1. Ca₂TaO₄ in Pbca, No. 61: r2SCAN (remark: the magnetic order is undecided) total magnetic moment per atom 0.00 μB per atom
2. KCu₃Zr₂O₆ in C2/m, No. 12: HSE06 calculated lowest direct bandgap 3.57 eV, calculated Eg^SOC 3.53 eV
3. LuCuS2 in Pnma, P on S's site: the study of a defect (r²SCAN, against HSE06's band edges) E_form (mid-gap Fermi level, growth conditions favoring the defect) 0.95 eV
4. Sc₂Fe₂I in P6₃/mmc, No. 194: r2SCAN total magnetic moment per atom 0.00 μB per atom
5. Zr₂GaSi₃ in Amm2, No. 38: r2SCAN ρ_calc 5.46 g/cm3, E_compound − E_competing phases 16 meV/atom, E_coh 5.35 eV atom⁻¹, total density of states (TDOS) at EF 0.24 per eV per atom
6. Na₄Mg₅Al₂SiP₈ in P1, No. 1: HSEsol volume 20.5 Å³ per atom
7. V₂MoO₇ in P2₁3, No. 198: r²SCAN+U volume 16.6 Å³ per atom
8. Ni₄Rh in I4/m, No. 87, (110)-oriented surface: r2SCAN surface energy γ 2.59 J m-2
9. Mn₂WSi in Fm3̄m, No. 225, (331)-oriented surface, treated as non-magnetic: r2SCAN work function 4.63 eV
10. MoRuSi in Pnma: r2SCAN formation energy per atom -0.40 eV atom⁻¹
11. CdSnSe₂ in R3̄m, No. 166: r2SCAN shear elastic modulus 25 GPa, E 66 GPa
12. Ba₆Al₂TeO₁₂ in Fmmm, No. 69: r²SCAN+rVV10 total magnetic moment per atom 0.00 μB per atom